crystal; space group; system; functional; remark; result
ScPTe; #129; -; SCAN+rVV10; -; formation energy -1.05 eV/atom
half-Heusler TiPtGe; #216; -; TASK; -; computed band gap 1.19 eV
Al2SeS; #160; -; PET-OMat-S+D3(BJ) (machine-learned potential); without LO-TO splitting; highest zone-center phonon 473 cm-1
Cu3AgZn2Si2S8; #5; -; PET-OMAD-S (machine-learned potential); -; lowest optical phonon at the zone centre (negative if imaginary) 47.92 cm⁻¹
YGe3; Cmcm; -; HSE12s; -; computed band gap 0.00 eV
AgNi2AlTe4; #121; -; DFT-PBEsol; -; volume 25.7 Å³/atom
CoNi2Sb8; #2; -; DFT-r2SCAN; -; bulk modulus 82 GPa
PbZrSi2O7; #5; keeping the CaZrSi2O7 lattice; DD-r2SCANH; -; computed smallest direct gap 5.973 eV
MnAu5; #59; spin-polarized, FM; DFT-PBEsol; doubtful: two programs disagree under PBEsol; refractive index at 193 nm 1.509
MgHg2S2Se; I4mm; -; DFT-r2SCAN; -; density of states within about 0.2 eV of the Fermi level 0.197 states/eV per atom
BN; #42; shear strain of +3% between the [100] and [010] directions; rev-vdW-DF2; -; "hole mass (harmonic mean over directions) 0.925 m_e; energy relative to the unstrained cell 0.290 meV/atom; shear stress 0.342 GPa"
Hg5SnSe4Te2; Pm; on the lattice of Pb5SnSe4Te2; DFT-PBEsol; -; density of states within about 0.4 eV of the Fermi level 0.442 states/eV per atom
Hf3RhFe2Al3; #189; -; DFT-r2SCAN; -; "density 9.733 g/cm³; mean distance to the nearest neighbour 2.590 Å; lattice constant a 7.043 Å; lattice constant c 3.301 Å; mean distance from the Fe site to its 9 nearest neighbours 2.670 Å"
Ta2Si; #140; uniaxially strained by +0.8% along [100]; OFR2; -; density of states within about 0.2 eV of the Fermi level 0.544 states/eV per atom
2H-WTe2; #194; uniaxially strained by +0.75% along [11-20]; rev-vdW-DF2; -; "median energy of the optical transitions 3.266 eV; energy relative to the unstrained cell 0.538 meV/atom; uniaxial stress, positive in tension 0.919 GPa"
Y3ScAl4O12; #6; -; DFT-HSE06; -; "lattice constant a 5.107 Å; lattice constant b 7.327 Å; lattice constant c 5.309 Å; density 5.112 g/cm³; mean distance to the nearest neighbour 1.957 Å; β of the conventional cell 90.30 °"
MgZr4N5; #71; ε_biax = +3% in the (001) plane; DFT-PBEsol; -; "density of states within about 0.2 eV of the Fermi level 0.258 states/eV per atom; energy relative to the unstrained cell 32.05 meV/atom; mean in-plane stress, positive in tension 14.20 GPa"
Hf4Ir2Co; #166; -; PBEsol+DMFT; -; "largest lasting moment of a d shell in the paramagnet 0.585 μB; largest instantaneous moment of a d shell 1.511 μB; mass enhancement of the quasiparticles 1.476"
Hf5C4O; Immm; -; OFR2; -; density of states within about 0.2 eV of the Fermi level 0.184 states/eV per atom
Ta2Nb2CN3; #8; -; LDA (VWN); -; density of states within about 0.2 eV of the Fermi level 0.327 states/eV per atom
Zr2GaB; #166; ε_biax = -1% in the (11-20) plane; DFT-PBEsol; -; "density of states within about 0.2 eV of the Fermi level 0.446 states/eV per atom; mean Fermi velocity 4.772 10⁵ m/s; energy relative to the unstrained cell 2.469 meV/atom; mean in-plane stress, positive in tension -2.274 GPa"
TiPdTe4; Cm; -; r2SCAN+rVV10; -; volume 26.7 Å³/atom
Pt3Ni4; #12; -; PET-OMat-S (machine-learned potential); -; bulk modulus 210 GPa
Nb3Au4; #139; -; DFT-r2SCAN; -; "density 14.38 g/cm³; mean distance to the nearest neighbour 2.846 Å; lattice constant a 3.451 Å; lattice constant c 20.69 Å; mean distance from the Au site to its first shell of neighbours 2.966 Å"
HfPo; P63/mmc; -; DFT-r2SCAN; -; lowest optical phonon at the zone centre (negative if imaginary) 73.22 cm⁻¹
MnP-type PdGe; #62; ε_biax = -3.6% in the (001) plane; SevenNet-0 (machine-learned potential); -; "energy relative to the unstrained cell 10.43 meV/atom; mean in-plane stress, positive in tension -2.688 GPa"
Na2CdSnCl6; #146; -; DFT-r2SCAN; -; bulk modulus 30 GPa
TaNbW2; #225; -; DFT-r2SCAN; -; "lattice constant a 6.460 Å; density 15.81 g/cm³; mean distance to the nearest neighbour 2.797 Å"
MgCdO2; #129; -; RPA@r2SCAN; -; formation energy -2.07 eV/atom
CO2-III; -; at 4 GPa; PBEsol+D3; -; electron effective mass 1.25 m_e
Cd2As2O7; #2; -; DFT-PBEsol; -; "hole mass (harmonic mean over directions) 1.734 m_e; shear modulus (Hill average) 30.64 GPa; Young's modulus (Hill average) 82.75 GPa; median energy of the optical transitions 8.187 eV; Poisson's ratio (Hill average) 0.350"
Sr2LaWO6; C2/m; +1% biaxial strain in the (001) plane; MS-B86bl; -; density of states within about 0.2 eV of the Fermi level 0.438 states/eV per atom